Computed values

r2SCAN run on HgCd3Nb4O14 (C2), (21-1) surface finished: surface energy = 1.0 J/m²
HSE06 run on Be3 Mg1 Se3 Te1 (Pmn2₁, no. 31) finished: calculated least direct gap = 3.85 eV